DFT results

Ga5LaSc4 in P4/mmm
functional: r²SCAN
real part of the dielectric function at 633 nm: -1.1
imaginary part of the dielectric constant at a wavelength of 633 nm: 24

PdZr2 in I4/mcm
functional: r²SCAN
real part of the dielectric function at 633 nm: -8.4
imaginary part of the dielectric constant at a wavelength of 633 nm: 23

Pb2Pd3S2 in R-3m
functional: r²SCAN
real part of the dielectric function at 633 nm: 2.1
imaginary part of the dielectric constant at a wavelength of 633 nm: 16

As2La6PSe3 in C2/m
functional: r²SCAN+rVV10
real part of the dielectric function at 633 nm: 5.2
imaginary part of the dielectric constant at a wavelength of 633 nm: 1.1

tetragonal Nb3Si
functional: r²SCAN
real part of the dielectric function at 633 nm: 0.41
imaginary part of the dielectric constant at a wavelength of 633 nm: 27

La3Ru2Zn9 in Immm
functional: r²SCAN
real part of the dielectric function at 633 nm: -10
imaginary part of the dielectric constant at a wavelength of 633 nm: 21

Ir12Si7Y2 in P-3
functional: r²SCAN
real part of the dielectric function at 633 nm: 4.1
imaginary part of the dielectric constant at a wavelength of 633 nm: 24

Ca2Pd4AlGe3 in P-4m2
functional: r²SCAN
real part of the dielectric function at 633 nm: -10
imaginary part of the dielectric constant at a wavelength of 633 nm: 13

Ag3SnSr2 in Cm
functional: r²SCAN
real part of the dielectric function at 633 nm: -0.26
imaginary part of the dielectric constant at a wavelength of 633 nm: 20

Mo5Ta4V in P4/mmm
functional: r²SCAN
real part of the dielectric function at 633 nm: -2.0
imaginary part of the dielectric constant at a wavelength of 633 nm: 18

Bi2Ni3S2 in R-3m
functional: r²SCAN
real part of the dielectric function at 633 nm: -0.83
imaginary part of the dielectric constant at a wavelength of 633 nm: 22

CuGaMgRu in F-43m
functional: r²SCAN
real part of the dielectric function at 633 nm: -4.7
imaginary part of the dielectric constant at a wavelength of 633 nm: 12

AuBaSi3Y in Fmmm
functional: r²SCAN
real part of the dielectric function at 633 nm: 11
imaginary part of the dielectric constant at a wavelength of 633 nm: 19

AsIrMg in Pnma
functional: r²SCAN
real part of the dielectric function at 633 nm: 2.4
imaginary part of the dielectric constant at a wavelength of 633 nm: 13

Pd8AuGa2 in C2/m
functional: r²SCAN
real part of the dielectric function at 633 nm: -8.8
imaginary part of the dielectric constant at a wavelength of 633 nm: 18

AuRhTe4 in C2/m
functional: r²SCAN+rVV10
real part of the dielectric function at 633 nm: -7.8
imaginary part of the dielectric constant at a wavelength of 633 nm: 26

Ba2GaSb2 in Ibam
functional: r²SCAN+rVV10
real part of the dielectric function at 633 nm: 10
imaginary part of the dielectric constant at a wavelength of 633 nm: 8.7

AuBa2CuSb2 in P-6m2
functional: r²SCAN+rVV10
real part of the dielectric function at 633 nm: 14
imaginary part of the dielectric constant at a wavelength of 633 nm: 23

SrMgGa in P4/nmm
functional: r²SCAN
real part of the dielectric function at 633 nm: -5.0
imaginary part of the dielectric constant at a wavelength of 633 nm: 25

CaLaGa2 in Fm-3m
functional: r²SCAN
real part of the dielectric function at 633 nm: 1.5
imaginary part of the dielectric constant at a wavelength of 633 nm: 30

NbTa4Zr in P-3m1
functional: r²SCAN
real part of the dielectric function at 633 nm: -6.9
imaginary part of the dielectric constant at a wavelength of 633 nm: 6.7

PZn in P-1
functional: r²SCAN
real part of the dielectric function at 633 nm: 15
imaginary part of the dielectric constant at a wavelength of 633 nm: 5.2

GaPt6Y in P4/mmm
functional: r²SCAN
real part of the dielectric function at 633 nm: 7.0
imaginary part of the dielectric constant at a wavelength of 633 nm: 27

CaInIrSn in Cmc21
functional: r²SCAN
real part of the dielectric function at 633 nm: -0.15
imaginary part of the dielectric constant at a wavelength of 633 nm: 12

Ag5LaSc4 in P4/mmm
functional: r²SCAN
real part of the dielectric function at 633 nm: -2.5
imaginary part of the dielectric constant at a wavelength of 633 nm: 7.6

BaIrRhSi2 in I-4m2
functional: r²SCAN
real part of the dielectric function at 633 nm: -0.95
imaginary part of the dielectric constant at a wavelength of 633 nm: 13

Co2ZnAl in Fm-3m
functional: r²SCAN
real part of the dielectric function at 633 nm: -4.7
imaginary part of the dielectric constant at a wavelength of 633 nm: 16

Al5Mg2Rh3 in C2/c
functional: r²SCAN
real part of the dielectric function at 633 nm: -2.1
imaginary part of the dielectric constant at a wavelength of 633 nm: 18

Au6In2Y in C2/m
functional: r²SCAN
real part of the dielectric function at 633 nm: -16
imaginary part of the dielectric constant at a wavelength of 633 nm: 21

CuRh4Sc3 in R-3m
functional: r²SCAN
real part of the dielectric function at 633 nm: -4.0
imaginary part of the dielectric constant at a wavelength of 633 nm: 16

La2Ni2Zn in Immm
functional: r²SCAN
real part of the dielectric function at 633 nm: 0.06
imaginary part of the dielectric constant at a wavelength of 633 nm: 23

Ba3ScTe5 in P63/mcm
functional: r²SCAN+rVV10
real part of the dielectric function at 633 nm: 8.3
imaginary part of the dielectric constant at a wavelength of 633 nm: 1.5